Computed values

crystal; symmetry; case; functional; calculated band gap [eV]
TiFe6Ge4Si2; P6/mmm; -1.5% uniaxial strain along [1-100]; HSEsol; 0.0
Y4IrSe3; Cmmm, No. 65; fixed Y4IrS3 cell; DFT-r2SCAN; 0.0